Calculations on AlGa$_6$PSb$_6$ (Imm2, no. 44) (biaxial ε$_∥$ = -1%, (001) plane) with B3LYP+SOC yield a theoretical minimum vertical band gap of 0.993 eV.
Calculations on the silver aluminum hydride Ag$_2$AlH$_5$ (P4/mmm, no. 123) with DFT-HSE06 yield a theoretical minimum vertical band gap of 0.435 eV and a hole effective mass (harmonic mean over directions) of 0.402 m_0.
With WC, we obtain for a two-dimensional structure of GaInSSe (+1.5% in-plane biaxial strain) a theoretical minimum vertical band gap of 2.097 eV.
Calculations on Mg$_7$S$_2$Te$_5$ (R3m, no. 160) with DFT-r2SCAN yield a theoretical minimum vertical band gap of 2.245 eV.
Calculations on Sn$_2$As$_2$Te$_5$ (P$\bar{3}$m1, no. 164) with rSCAN yield a theoretical minimum vertical band gap of 0.209 eV.
Calculations on Ga$_2$SeS (P2$_1$/m, no. 11) with HSE06+D3(BJ) yield a theoretical minimum vertical band gap of 2.164 eV and a hole effective mass (harmonic mean over directions) of 0.405 m_0.
Calculations on Ba$_2$MgBi$_2$ intermetallic (Cmc2$_1$, no. 36) (under uniaxial strain of -0.8% in the [010] direction) with BLYP yield a theoretical minimum vertical band gap of 0.586 eV.
With mBJ, we obtain for the cadmium magnesium selenide Cd$_5$Mg$_2$Se$_7$ (R3m, no. 160) a theoretical minimum vertical band gap of 2.130 eV.